DFT results

scalar-relativistic r²SCAN gives an isolated pair of neutral Co atoms (lowest electronic state found, the interaction energy over the bare nuclei's repulsion) (remark: not checked against measurements) a screening function φ(0.6 Å) of 0.0336 and a screening function φ(0.7 Å) of 0.0215.
scalar-relativistic r²SCAN predicts that an isolated pair of neutral As and Br atoms (lowest electronic state found, the interaction energy over the bare nuclei's repulsion) (remark: not checked against measurements) has a screening function φ(0.25 Å) of 0.175, a screening function φ(0.3 Å) of 0.136, a screening function φ(0.35 Å) of 0.106, a screening function φ(0.4 Å) of 0.0845, a screening function φ(0.45 Å) of 0.0679 and a screening function φ(0.5 Å) of 0.0551.
scalar-relativistic r²SCAN gives an isolated pair of neutral N and Te atoms (lowest electronic state found, the interaction energy over the bare nuclei's repulsion) (remark: not checked against measurements) a screening function φ(0.45 Å) of 0.0887, a screening function φ(0.5 Å) of 0.0732, a screening function φ(0.6 Å) of 0.0498, a screening function φ(0.7 Å) of 0.0346, a screening function φ(0.8 Å) of 0.0247 and a screening function φ(0.9 Å) of 0.0178.
scalar-relativistic r²SCAN gives a pair of neutral Na and Ti atoms in vacuum (lowest-lying state found, rV(r)/(Z_1Z_2) in atomic units) (remark: not checked against measurements) a screening function φ(0.4 Å) of 0.123, a screening function φ(0.45 Å) of 0.0988, a screening function φ(0.5 Å) of 0.0797 and a screening function φ(0.6 Å) of 0.0537.
scalar-relativistic r²SCAN gives a pair of neutral Cl and Sn atoms in vacuum (lowest-lying state found, rV(r)/(Z_1Z_2) in atomic units) (remark: not checked against measurements) a screening function φ(1.2 Å) of 0.00600, a screening function φ(1.3 Å) of 0.00430, a screening function φ(1.4 Å) of 0.00297, a screening function φ(1.5 Å) of 0.00193, a screening function φ(1.6 Å) of 0.00115 and a screening function φ(1.8 Å) of 0.000120.
scalar-relativistic r²SCAN gives a pair of neutral P and W atoms in vacuum (lowest-lying state found, rV(r)/(Z_1Z_2) in atomic units) (remark: not checked against measurements) a screening function φ(0.25 Å) of 0.161, a screening function φ(0.3 Å) of 0.123, a screening function φ(0.35 Å) of 0.0961, a screening function φ(0.4 Å) of 0.0763, a screening function φ(0.45 Å) of 0.0609 and a screening function φ(0.5 Å) of 0.0486.
scalar-relativistic r²SCAN predicts that a pair of neutral Ga and Sb atoms in vacuum (lowest-lying state found, rV(r)/(Z_1Z_2) in atomic units) (remark: not checked against measurements) has a screening function φ(0.7 Å) of 0.0231, a screening function φ(0.8 Å) of 0.0162, a screening function φ(0.9 Å) of 0.0111, a screening function φ(1 Å) of 0.00751, a screening function φ(1.1 Å) of 0.00512 and a screening function φ(1.2 Å) of 0.00352.
scalar-relativistic r²SCAN predicts that an isolated pair of neutral Be and Kr atoms (lowest electronic state found, the interaction energy over the bare nuclei's repulsion) (remark: not checked against measurements) has a screening function φ(0.8 Å) of 0.0346, a screening function φ(0.9 Å) of 0.0265, a screening function φ(1 Å) of 0.0201, a screening function φ(1.1 Å) of 0.0150, a screening function φ(1.2 Å) of 0.0111 and a screening function φ(1.3 Å) of 0.00824.
scalar-relativistic r²SCAN gives a pair of neutral N and Ru atoms in vacuum (lowest-lying state found, rV(r)/(Z_1Z_2) in atomic units) (remark: not checked against measurements) a screening function φ(0.15 Å) of 0.342, a screening function φ(0.2 Å) of 0.268, a screening function φ(0.25 Å) of 0.211, a screening function φ(0.3 Å) of 0.165, a screening function φ(0.35 Å) of 0.131 and a screening function φ(0.4 Å) of 0.105.
scalar-relativistic r²SCAN predicts that an isolated pair of neutral Fe and Br atoms (lowest electronic state found, the interaction energy over the bare nuclei's repulsion) (remark: not checked against measurements) has a screening function φ(0.25 Å) of 0.180, a screening function φ(0.3 Å) of 0.142, a screening function φ(0.35 Å) of 0.112, a screening function φ(0.4 Å) of 0.0868, a screening function φ(0.45 Å) of 0.0688 and a screening function φ(0.5 Å) of 0.0557.
scalar-relativistic r²SCAN gives an isolated pair of neutral Br and Tl atoms (lowest electronic state found, the interaction energy over the bare nuclei's repulsion) (remark: not checked against measurements; lacks spin-orbit coupling, which matters here) a screening function φ(1.1 Å) of 0.00420, a screening function φ(1.2 Å) of 0.00296, a screening function φ(1.3 Å) of 0.00209, a screening function φ(1.4 Å) of 0.00147, a screening function φ(1.5 Å) of 0.00101 and a screening function φ(1.6 Å) of 0.000675.
scalar-relativistic r²SCAN predicts that a pair of neutral Cu and Pt atoms in vacuum (lowest-lying state found, rV(r)/(Z_1Z_2) in atomic units) (remark: not checked against measurements) has a screening function φ(0.35 Å) of 0.0851, a screening function φ(0.4 Å) of 0.0660, a screening function φ(0.45 Å) of 0.0522, a screening function φ(0.5 Å) of 0.0417, a screening function φ(0.6 Å) of 0.0264 and a screening function φ(0.7 Å) of 0.0167.
scalar-relativistic r²SCAN predicts that a pair of neutral Zn and Ru atoms in vacuum (lowest-lying state found, rV(r)/(Z_1Z_2) in atomic units) (remark: not checked against measurements) has a screening function φ(0.3 Å) of 0.132, a screening function φ(0.35 Å) of 0.103, a screening function φ(0.4 Å) of 0.0818, a screening function φ(0.45 Å) of 0.0660, a screening function φ(0.5 Å) of 0.0538 and a screening function φ(0.6 Å) of 0.0337.
scalar-relativistic r²SCAN predicts that a pair of neutral Al and Br atoms in vacuum (lowest-lying state found, rV(r)/(Z_1Z_2) in atomic units) (remark: not checked against measurements) has a screening function φ(0.2 Å) of 0.264, a screening function φ(0.25 Å) of 0.207, a screening function φ(0.3 Å) of 0.162, a screening function φ(0.35 Å) of 0.128, a screening function φ(0.4 Å) of 0.104 and a screening function φ(0.45 Å) of 0.0855.
scalar-relativistic r²SCAN predicts that the Os–Os pair (neutral atoms, isolated) (lowest-lying state found, rV(r)/(Z_1Z_2) in atomic units) (remark: not checked against measurements; lacks spin-orbit coupling, which matters here) has a screening function φ(1.1 Å) of 0.00231, a screening function φ(1.2 Å) of 0.00150, a screening function φ(1.3 Å) of 0.000949, a screening function φ(1.4 Å) of 0.000572, a screening function φ(1.5 Å) of 0.000318 and a screening function φ(1.6 Å) of 0.000149.
scalar-relativistic r²SCAN predicts that a pair of neutral Be and Tl atoms in vacuum (lowest-lying state found, rV(r)/(Z_1Z_2) in atomic units) (remark: not checked against measurements; lacks spin-orbit coupling, which matters here) has a screening function φ(0.7 Å) of 0.0296, a screening function φ(0.8 Å) of 0.0208, a screening function φ(0.9 Å) of 0.0148, a screening function φ(1 Å) of 0.0106, a screening function φ(1.1 Å) of 0.00765 and a screening function φ(1.2 Å) of 0.00556.
scalar-relativistic r²SCAN predicts that a pair of neutral He and Sr atoms in vacuum (lowest-lying state found, rV(r)/(Z_1Z_2) in atomic units) (remark: not checked against measurements) has a screening function φ(0.07 Å) of 0.583, a screening function φ(0.1 Å) of 0.488, a screening function φ(0.125 Å) of 0.424, a screening function φ(0.15 Å) of 0.369, a screening function φ(0.2 Å) of 0.284 and a screening function φ(0.25 Å) of 0.227.
scalar-relativistic r²SCAN predicts that a pair of neutral Br and Y atoms in vacuum (lowest-lying state found, rV(r)/(Z_1Z_2) in atomic units) (remark: not checked against measurements) has a screening function φ(1.3 Å) of 0.00370, a screening function φ(1.4 Å) of 0.00271, a screening function φ(1.5 Å) of 0.00189, a screening function φ(1.6 Å) of 0.00125, a screening function φ(1.8 Å) of 0.000389 and a screening function φ(2 Å) of -0.000116.
scalar-relativistic r²SCAN predicts that an isolated pair of neutral B and Ga atoms (lowest electronic state found, the interaction energy over the bare nuclei's repulsion) (remark: not checked against measurements) has a screening function φ(0.35 Å) of 0.139, a screening function φ(0.4 Å) of 0.115, a screening function φ(0.45 Å) of 0.0946, a screening function φ(0.5 Å) of 0.0770, a screening function φ(0.6 Å) of 0.0505 and a screening function φ(0.7 Å) of 0.0342.
scalar-relativistic r²SCAN gives a pair of neutral Mn and Ga atoms in vacuum (lowest-lying state found, rV(r)/(Z_1Z_2) in atomic units) (remark: not checked against measurements) a screening function φ(2 Å) of -1.38e-05 and a screening function φ(2.2 Å) of -0.000128.
scalar-relativistic r²SCAN gives a pair of neutral Mg and Cr atoms in vacuum (lowest-lying state found, rV(r)/(Z_1Z_2) in atomic units) (remark: not checked against measurements) a screening function φ(1.6 Å) of 0.00265, a screening function φ(1.8 Å) of 0.00151, a screening function φ(2 Å) of 0.000752, a screening function φ(2.2 Å) of 0.000253, a screening function φ(2.4 Å) of -5.93e-05 and a screening function φ(2.6 Å) of -0.000234.
scalar-relativistic r²SCAN gives a pair of neutral Br and Tc atoms in vacuum (lowest-lying state found, rV(r)/(Z_1Z_2) in atomic units) (remark: not checked against measurements; r2SCAN's free Tc atom has a configuration that isn't the lowest in CCSD(T)) a screening function φ(1 Å) of 0.00834, a screening function φ(1.1 Å) of 0.00585, a screening function φ(1.2 Å) of 0.00406, a screening function φ(1.3 Å) of 0.00279, a screening function φ(1.4 Å) of 0.00190 and a screening function φ(1.5 Å) of 0.00125.
scalar-relativistic r²SCAN predicts that a pair of neutral Hf and W atoms in vacuum (lowest-lying state found, rV(r)/(Z_1Z_2) in atomic units) (remark: not checked against measurements) has a screening function φ(0.9 Å) of 0.00510 and a screening function φ(1 Å) of 0.00333.
scalar-relativistic r²SCAN gives a pair of neutral V and Pd atoms in vacuum (lowest-lying state found, rV(r)/(Z_1Z_2) in atomic units) (remark: not checked against measurements) a screening function φ(0.6 Å) of 0.0389, a screening function φ(0.7 Å) of 0.0251 and a screening function φ(0.8 Å) of 0.0164.
scalar-relativistic r²SCAN predicts that an isolated pair of neutral Ga and Rb atoms (lowest electronic state found, the interaction energy over the bare nuclei's repulsion) (remark: not checked against measurements) has a screening function φ(2 Å) of 0.000412, a screening function φ(2.2 Å) of 0.000202, a screening function φ(2.4 Å) of 7.27e-05, a screening function φ(2.6 Å) of -4.61e-06 and a screening function φ(2.8 Å) of -4.57e-05.
scalar-relativistic r²SCAN gives a pair of neutral Cu and Pd atoms in vacuum (lowest-lying state found, rV(r)/(Z_1Z_2) in atomic units) (remark: not checked against measurements) a screening function φ(0.7 Å) of 0.0215, a screening function φ(0.8 Å) of 0.0145, a screening function φ(0.9 Å) of 0.0100, a screening function φ(1 Å) of 0.00693, a screening function φ(1.1 Å) of 0.00476 and a screening function φ(1.2 Å) of 0.00323.
scalar-relativistic r²SCAN predicts that a pair of neutral S and Sc atoms in vacuum (lowest-lying state found, rV(r)/(Z_1Z_2) in atomic units) (remark: not checked against measurements) has a screening function φ(0.45 Å) of 0.0947, a screening function φ(0.5 Å) of 0.0791, a screening function φ(0.6 Å) of 0.0574, a screening function φ(0.7 Å) of 0.0433, a screening function φ(0.8 Å) of 0.0319 and a screening function φ(0.9 Å) of 0.0223.
scalar-relativistic r²SCAN gives a pair of neutral Ne and La atoms in vacuum (lowest-lying state found, rV(r)/(Z_1Z_2) in atomic units) (remark: not checked against measurements; r2SCAN's free La atom has a configuration that isn't the lowest in CCSD(T)) a screening function φ(0.9 Å) of 0.0152, a screening function φ(1 Å) of 0.0106, a screening function φ(1.1 Å) of 0.00767, a screening function φ(1.2 Å) of 0.00568, a screening function φ(1.3 Å) of 0.00428 and a screening function φ(1.4 Å) of 0.00324.
scalar-relativistic r²SCAN gives the Ga–Ga pair (neutral atoms, isolated) (lowest-lying state found, rV(r)/(Z_1Z_2) in atomic units) (remark: not checked against measurements) a screening function φ(1.2 Å) of 0.00337, a screening function φ(1.3 Å) of 0.00231, a screening function φ(1.4 Å) of 0.00156, a screening function φ(1.5 Å) of 0.00103, a screening function φ(1.6 Å) of 0.000644 and a screening function φ(1.8 Å) of 0.000158.
scalar-relativistic r²SCAN predicts that a pair of neutral Tc and Pt atoms in vacuum (lowest-lying state found, rV(r)/(Z_1Z_2) in atomic units) (remark: not checked against measurements; r2SCAN's free Tc atom has a configuration that isn't the lowest in CCSD(T); lacks spin-orbit coupling, which matters here) has a screening function φ(1.1 Å) of 0.00341, a screening function φ(1.2 Å) of 0.00227, a screening function φ(1.3 Å) of 0.00148, a screening function φ(1.4 Å) of 0.000940, a screening function φ(1.5 Å) of 0.000578 and a screening function φ(1.6 Å) of 0.000337.
scalar-relativistic r²SCAN predicts that a pair of neutral S and Sn atoms in vacuum (lowest-lying state found, rV(r)/(Z_1Z_2) in atomic units) (remark: not checked against measurements) has a screening function φ(0.6 Å) of 0.0451, a screening function φ(0.7 Å) of 0.0316, a screening function φ(0.8 Å) of 0.0217, a screening function φ(0.9 Å) of 0.0152, a screening function φ(1 Å) of 0.0108 and a screening function φ(1.1 Å) of 0.00784.
scalar-relativistic r²SCAN predicts that an isolated pair of neutral Be and Cl atoms (lowest electronic state found, the interaction energy over the bare nuclei's repulsion) (remark: not checked against measurements) has a screening function φ(0.07 Å) of 0.632, a screening function φ(0.1 Å) of 0.537, a screening function φ(0.125 Å) of 0.473, a screening function φ(0.15 Å) of 0.422, a screening function φ(0.2 Å) of 0.344 and a screening function φ(0.25 Å) of 0.285.